Calculated properties

the Tl(0001)/AlF3(11−20) (rhombohedral trifluoride structure) interface was studied in r2SCAN+rVV10 with HSE06 band edges, where its Schottky barrier Φn equals 0.75 eV.

Within r2SCAN+rVV10 with HSE06 band edges, Co2FeAl(100) [Fm-3m] deposited on Cu2ZnGeSe4(001) [I-42m] (remark: this method failed a lab check: a barrier's change between two metals on one substrate) is found to have a Schottky barrier Φn of 0.39 eV and a Schottky barrier Φp of 0.40 eV.